Within HSE06, SrCaCo4C4 (No. 97) (on the lattice of SrCaCo4N4) is found to have a D(E) averaged from about 0.2 eV below to about 0.2 eV above EF of 0.292 states/eV per atom. TaVNi6 (Pmm2) was studied in BLYP, where its D(E) averaged from about 0.2 eV below to about 0.2 eV above EF equals 0.747 states/eV per atom. Within LDA, Y4Si5Ge (C2/m) (+1% uniaxial strain along [001]) is found to have a D(E) averaged from about 0.2 eV below to about 0.2 eV above EF of 0.293 states/eV per atom. Ru2Ir3Co (No. 38) (-2% uniaxial strain along [100]) was studied in PBEsol, where its D(E) averaged from about 0.2 eV below to about 0.2 eV above EF equals 1.036 states/eV per atom, its spin polarisation in the vicinity of the Fermi level equals 0.99 %, its maximum spin magnetic moment on a single atom equals 0.786 μB, its energy difference ΔE with respect to the unstrained lattice equals 9.349 meV per atom and its uniaxial stress σ (positive in tension) equals -11.29 GPa. Within HSE12s, IrSn2 (No. 225) (-1.5% biaxial strain in the (110) plane) is found to have a D(E) averaged from about 0.2 eV below to about 0.2 eV above EF of 0.341 states/eV per atom and an average Fermi velocity of 8.847 10⁵ m/s. Within PBEsol, Mg3GaSn4 (Pmmm) is found to have a D(E) averaged from about 0.2 eV below to about 0.2 eV above EF of 0.439 states/eV per atom. Within r2SCAN, Pt2Ni3Ge4 (No. 156) is found to have a D(E) averaged from about 0.2 eV below to about 0.2 eV above EF of 0.452 states/eV per atom, an arithmetic mean of the Voigt and Reuss shear moduli of 50.21 GPa, an isotropic Young's modulus in the Voigt–Reuss–Hill (VRH) scheme of 136.6 GPa, a single-crystal elastic constant C11 of 222.3 GPa, a single-crystal elastic constant C12 of 134.5 GPa and a single-crystal elastic constant C13 of 123.7 GPa. YbScRh2Te2 (No. 115) was studied in MS2, where its D(E) averaged from about 0.2 eV below to about 0.2 eV above EF equals 0.558 states/eV per atom. Within r²SCAN-L, CsTlTaCl6 (No. 156) is found to have a D(E) averaged from about 0.2 eV below to about 0.2 eV above EF of 1.132 states/eV per atom. Within HSE06, Cu2ZnSi2 (No. 12) (+2% biaxial strain in the (001) plane, other dimensions held) is found to have a D(E) averaged from about 0.2 eV below to about 0.2 eV above EF of 0.248 states/eV per atom, an energy difference ΔE with respect to the unstrained lattice of 7.938 meV per atom and a mean in-plane stress σ∥ (positive = tensile) of 4.116 GPa. Within MS1, V6RuCo (No. 200) is found to have a D(E) averaged from about 0.2 eV below to about 0.2 eV above EF of 0.742 states/eV per atom. Within LDA, LaInGa (P63/mmc) is found to have a D(E) averaged from about 0.2 eV below to about 0.2 eV above EF of 0.586 states/eV per atom. Within BEEF-vdW, Au2AgCu2Sn2 (No. 12) (on the lattice of Au2AgCu2Ga2) is found to have a D(E) averaged from about 0.2 eV below to about 0.2 eV above EF of 0.256 states/eV per atom. MnNiPt6 (I4/mmm) was studied in PBEsol+SOC, where its D(E) averaged from about 0.2 eV below to about 0.2 eV above EF equals 1.176 states/eV per atom, its maximum spin magnetic moment on a single atom equals 3.431 μB and its largest single-atom μ_orb (magnitude) equals 0.054 μB. Within MVS, Ga4BN4As (No. 160) (at 1 GPa) is found to have a D(E) averaged from about 0.2 eV below to about 0.2 eV above EF of 0.097 states/eV per atom. HgPt5Pd2 (I4/mmm) was studied in HSE06, where its D(E) averaged from about 0.2 eV below to about 0.2 eV above EF equals 0.738 states/eV per atom. Within TPSS, Ti4AgAl5 (P4/mmm) is found to have a D(E) averaged from about 0.2 eV below to about 0.2 eV above EF of 0.728 states/eV per atom. PdPt4 (No. 12) (-1% uniaxial strain along [010]) was studied in PBEsol, where its D(E) averaged from about 0.2 eV below to about 0.2 eV above EF equals 1.825 states/eV per atom, its energy difference ΔE with respect to the unstrained lattice equals 0.880 meV per atom and its uniaxial stress σ (positive in tension) equals -2.271 GPa. BaAu3Ni2 (P6/mmm) was studied in PBEsol, where its D(E) averaged from about 0.2 eV below to about 0.2 eV above EF equals 0.626 states/eV per atom, its arithmetic mean of the Voigt and Reuss shear moduli equals 46.17 GPa, its isotropic Young's modulus in the Voigt–Reuss–Hill (VRH) scheme equals 122.4 GPa, its single-crystal elastic constant C11 equals 158.4 GPa, its single-crystal elastic constant C12 equals 84.87 GPa and its single-crystal elastic constant C13 equals 95.17 GPa. Within r2SCAN, Pb3Ge7 (No. 119) (on the lattice of Sn3Ge7) is found to have a D(E) averaged from about 0.2 eV below to about 0.2 eV above EF of 0.178 states/eV per atom. Within LDA, Co7Au2 (No. 162) (on the lattice of Pd7Au2) is found to have a D(E) averaged from about 0.2 eV below to about 0.2 eV above EF of 1.120 states/eV per atom, a spin polarisation in the vicinity of the Fermi level of -68.85 % and a maximum spin magnetic moment on a single atom of 1.834 μB. Within r2SCAN, Sc5In4Ga (P4/mmm) is found to have a D(E) averaged from about 0.2 eV below to about 0.2 eV above EF of 0.835 states/eV per atom. Within LDA, SnTe (tin telluride) (No. 109) is found to have a D(E) averaged from about 0.2 eV below to about 0.2 eV above EF of 0.524 states/eV per atom and an average Fermi velocity of 4.137 10⁵ m/s. Heusler UNi2In was studied in MS0, where its D(E) averaged from about 0.2 eV below to about 0.2 eV above EF equals 1.370 states/eV per atom and its average Fermi velocity equals 2.062 10⁵ m/s.